First-principles data

CdMnSeTe [R3m] by DFT (PBE) (remark: not the ground state) => directionally averaged hole effective mass (harmonic mean) 0.165 m0, maximum spin magnetic moment on a single atom 4.801 Bohr magnetons
tetragonal CSi₃ [No. 115], neutral silicon-site vacancy (V_Si) (next to 2 C), calculated in a cell of 32 atoms by PBE+D3 => DOS near E_F (about ±0.4 eV) 0.199 states/eV per atom
BiSbO2Br2, sheet by PET-OMat-S (machine-learned potential) (remark: doubtful: the cell and its end members may not have kept one structure) => enthalpy of mixing from the two-dimensional end members BiOBr and SbOBr of the same structure type -14.89 meV/atom
rhombohedral ZnHgSeTe [No. 160], neutral tellurium antisite on the zinc site (Te_Zn), calculated in a cell of 28 atoms by DFT (PBEsol) => avg. 1NN radial relaxation around the defect (+ outward, − inward) 0.227 angstrom, largest host-atom relaxation distance 0.679 angstrom
tetragonal BiY₂O₂ [No. 139], neutral yttrium-site vacancy (V_Y), -0.75% biaxial strain in the (001) plane of the ordered structure, 25-atom supercell by DFT (PBEsol) => DOS near E_F (about ±0.4 eV) 0.227 states/eV per atom
TiCoSi [Pnma], (100) surface, 12.2 Å film by MACE-MPA-0 (machine-learned potential) => surface energy per unit area 2.80 J/m2
monoclinic AlB₂N₂P [No. 8] by r2SCAN+D3(BJ) => formation enthalpy -0.60 eV/atom
trigonal HfSeTe [No. 156], phosphorus-on-selenium substitution (P_Se), 1 in every 9 substituted by DFT (PBEsol) => DOS near E_F (about ±0.4 eV) 0.212 states/eV per atom
monoclinic In₃TeSeS [No. 8], atomically thin sheet, number of layers: 1 by HSE06 hybrid DFT (remark: doubtful) => E_vac − E_VBM 6.28 eV
rhombohedral SnMgAs₂ [No. 160] by LAK (remark: doubtful) => DOS near E_F (about ±0.4 eV) 0.037 states/eV per atom
LuScSi2O7 [C2] by DFT (PBE) => calculated widest band gap in the vicinity of the Fermi level 4.640 eV, calculated electronic gap between occupied and empty levels 4.640 eV
Sb4S3Te3 [Cm], sheet, 1 layer by PBE+D3(BJ) => directionally averaged hole effective mass (harmonic mean) 0.356 m0
LaOBiS₂, atomically thin sheet by DFT (PBE) => electron affinity χ 4.34 eV
trigonal potassium hexafluororhodate(IV) [No. 164], neutral hydrogen in an interstitial position (Hᵢ), calculated in a cell of 27 atoms by r2SCAN meta-GGA => largest host-atom relaxation distance 0.365 angstrom
tetragonal ZrHfGe₂O₈ [No. 82], neutral hafnium antisite on the germanium site (Hf_Ge) (site 2 of 2), 24-atom supercell, referenced to the pure elements by MACE-MPA-0 (machine-learned potential) => formation energy -5.02 eV
Sb2STe2 [R3m], sheet, 1 layer by PBE+D3(BJ) => formation enthalpy -0.08 eV/atom